{"formula": "Pd (111)", "case": "11.2 Å film", "xc": "GGA-PBEsol", "density of states within about 0.2 eV of the Fermi level [states/eV per atom]": 2.221}
{"formula": "WC-type TaC (11-20)", "case": "10.7 Å film", "xc": "GGA-PBE", "density of states within about 0.2 eV of the Fermi level [states/eV per atom]": 0.612}
{"formula": "MoB4", "sg": "Immm", "xc": "LDA (VWN)", "density of states within about 0.2 eV of the Fermi level [states/eV per atom]": 0.083}
{"formula": "Co4Fe (100)", "sg": "C2/m, #12", "case": "7.1 Å film", "xc": "GGA-PBE", "density of states within about 0.2 eV of the Fermi level [states/eV per atom]": 0.966, "spin polarisation near the Fermi level [%]": -66.95, "largest spin moment on one atom [μB]": 2.706}
{"formula": "Ti2CN (10-10)", "sg": "P-3m1, #164", "case": "10.4 Å film", "xc": "GGA-PBE", "density of states within about 0.2 eV of the Fermi level [states/eV per atom]": 0.575}
{"formula": "NbP (11-20)", "sg": "P-6m2, #187", "case": "9.9 Å film", "xc": "MS2", "density of states within about 0.2 eV of the Fermi level [states/eV per atom]": 0.527}
{"formula": "HfPdAl", "sg": "F-43m", "case": "(110) surface, 4.3 Å film", "xc": "LDA", "density of states within about 0.2 eV of the Fermi level [states/eV per atom]": 1.248}
{"formula": "MnP-type WP", "sg": "Pnma", "case": "(001) surface, 12.5 Å film", "xc": "GGA-PBEsol", "density of states within about 0.2 eV of the Fermi level [states/eV per atom]": 0.533}
{"formula": "Si2CGe", "sg": "P3m1, #156", "xc": "AM05", "density of states within about 0.2 eV of the Fermi level [states/eV per atom]": 0.260, "mean Fermi velocity [10⁵ m/s]": 5.683}
{"formula": "MoP", "case": "film, in (10-10) orientation,, about 8 Å thick, with C for the outermost P", "xc": "GGA-PBE", "density of states within about 0.2 eV of the Fermi level [states/eV per atom]": 0.609}
{"formula": "MnIr (110)", "sg": "P4/mmm, #123", "case": "3.7 Å film", "xc": "GGA-PBEsol", "density of states within about 0.2 eV of the Fermi level [states/eV per atom]": 1.464, "spin polarisation near the Fermi level [%]": 25.48}
{"formula": "antifluorite Ir2P (111)", "case": "12.9 Å film", "xc": "GGA-PBE", "density of states within about 0.2 eV of the Fermi level [states/eV per atom]": 0.420}
{"formula": "NiFeB2 (010)", "sg": "Pmc2_1, #26", "case": "7.8 Å film", "xc": "LDA", "remark": "doubtful", "density of states within about 0.2 eV of the Fermi level [states/eV per atom]": 0.799}
{"formula": "1T-TiSe2", "sg": "P-3m1", "case": "sheet, 1 layer", "xc": "optB88-vdW", "density of states within about 0.2 eV of the Fermi level [states/eV per atom]": 0.254}
{"formula": "ε-InAu3 (100)", "case": "9.6 Å film", "xc": "PBE+D3(BJ)", "density of states within about 0.2 eV of the Fermi level [states/eV per atom]": 0.437}
{"formula": "TiIrSi2", "sg": "P21/m", "case": "(001) surface, 18.1 Å film", "xc": "WC", "density of states within about 0.2 eV of the Fermi level [states/eV per atom]": 0.538}